First-principles data

| compound | space group | system | theory | remark | barrier to splitting gaseous H2S in RPBE [eV] | transition-state energy for splitting H2S in RPBE [eV] | energy of H2S's fragments side by side in RPBE [eV] |
|---|---|---|---|---|---|---|---|
| Ag7Cd | Fm-3m | (111) surface | RPBE | on the Ag side of (111), next to Ag | 0.96 | 0.96 | 0.19 |